Simulation summary

[detailed balance with unit sticking on rev-vdW-DF2] Al(C2H5)Cl2 adsorbed on Al/Co-terminated CoAl(110) (remark: this method missed its lab check on binding energies; some starts fell apart, so it may be short-lived): log10 of the desorption rate constant in s⁻¹ at 200 °C = -1.8, log10 of the desorption rate constant in s⁻¹ at 300 °C = 1.5, log10 of the desorption rate constant in s⁻¹ at 400 °C = 3.7
[HSE06-D3(BJ)//r²SCAN+rVV10] otherwise H-covered Si(001) with a (2×1) reconstruction, reaction B2H6(g) → BH3* + BH3(g) (dissociative adsorption; one BH3 stays on the C atom) at the two atoms of one dimer (bare Si and bare C), 2.36 nm² slab cell (remark: not checked against measurements): precursor-state adsorption energy before reaction (negative = bound) = -0.33 eV
[r²SCAN on HSE06 geometries] diamond cubic Si (space group Fd-3m), As on Si's site next to Pt on Si's site, charge -1, spin 1, about C3v symmetry, nucleus: Si with 4 Si at 2.36 Å, 7.69 Å from the atom with the most spin, mean of 6 alike (remark: the ground state is unsure; sensitive to the k-mesh; rough, as it's sensitive to the k-mesh; the isotropic part lacks core polarization): Si-29 contact hyperfine constant = -4.51 MHz, ²⁹Si anisotropic hyperfine parameter b (with A∥ = a + 2b) = -0.86 MHz
[r²SCAN+rVV10] polar orthorhombic (Pca21) HfO2 with Nd on 6.25% of the cation sites and compensating vacancies on 1.56% of the O sites, (001) film at +2% biaxial strain, one quasi-random Hf30Nd2O63 cell, single domain, axis 1 the long one and 3 along the polarization as counted from fluorite (remark: not checked against measurements): elastic modulus C11 = 241 GPa, elastic modulus C22 = 356 GPa, elastic modulus C33 = 344 GPa, elastic modulus C23 = 106 GPa, elastic modulus C13 = 68 GPa, elastic modulus C12 = 75 GPa